Computed values

- orthorhombic Li$_2$Cs$_3$GeAsP$_2$ (space group C222): HSE06 calculated smallest valence-to-conduction band separation at the same k-point 1.21 eV, calculated band gap including spin-orbit coupling 1.13 eV
- monoclinic RhGaO$_3$ (space group C2/m): HSE06 calculated smallest valence-to-conduction band separation at the same k-point 3.10 eV, mass density 6.70 g/cm3, energy relative to competing phases 18 meV/atom